{"formula": "ordered In0.5Ga0.5S0.5Se0.5", "sg": "P3m1", "xc": "HISS", "conduction-band effective mass [mₑ]": 0.20}
{"formula": "Tl3AgH4", "sg": "Imm2", "xc": "HSE06", "conduction-band effective mass [mₑ]": 0.31}
{"formula": "Cr2CuAgSbS6", "sg": "C2", "xc": "LDA", "conduction-band effective mass [mₑ]": 0.47}
{"formula": "CdCaPH", "sg": "P63mc", "xc": "r2SCAN", "conduction-band effective mass [mₑ]": 0.47}